DFT results

r2SCAN on r2SCAN+rVV10 geometries gives a C atom (in C3H6O2; bonded to 3 H and C) of reacted EtCOOH (turned into C4H9O2 (with CH3 from the slab, on Si)) on CH$_3$-functionalized a-SiO$_2$ with 4.1 Si-CH$_3$ sites per nm² (coverage 0.69 × 10¹⁴ cm⁻²) (remark: one small patch, and a learned potential made the glass; other products may be lower) a C Bader charge (ground state) of -0.01 e, an atoms-in-molecules (AIM) charge on C with the core vacancy present and its charge counted of -1.12 e and a screening electrons gained by the adsorbate with the core hole (Bader count, which overstates charge transfer) of 0.12. r2SCAN on r2SCAN+rVV10 geometries predicts that a C atom (in C4HF6; bonded to 2 F and C) of reacted hexafluorobutadiene (turned into C4HF6 (with H from the slab, on Ru)) on Ru(0001) with one fcc-bound H atom per top-layer Ru atom (coverage 0.99 × 10¹⁴ cm⁻²) (remark: other products may be lower) has a C Bader charge (ground state) of 1.08 e, an atoms-in-molecules (AIM) charge on C with the core vacancy present and its charge counted of 0.24 e and a screening electrons gained by the adsorbate with the core hole (Bader count, which overstates charge transfer) of 0.65. r2SCAN on r2SCAN+rVV10 geometries predicts that a C atom (bonded to 2 F and C, and to Mo of the surface) of intact adsorbed hexafluorobutadiene on clean Mo(110) surface (coverage 0.89 × 10¹⁴ cm⁻²) (remark: at best metastable, as a reacted form is lower) has a C Bader charge (ground state) of 0.94 e, an atoms-in-molecules (AIM) charge on C with the core vacancy present and its charge counted of 0.16 e and a screening electrons gained by the adsorbate with the core hole (Bader count, which overstates charge transfer) of 0.82. r2SCAN on r2SCAN+rVV10 geometries gives a C atom (in C2H6N; bonded to 3 H and N; one of 2 alike) of the adsorbed product of the step HfCp(NMe2)3 → Hf(C5H5)(NMe2)2* + NMe2* on clean TiN(100) surface (coverage 0.86 × 10¹⁴ cm⁻²) (remark: the program warned about the relaxation's electronic state; the product may have lower forms) a C Bader charge (ground state) of 0.35 e.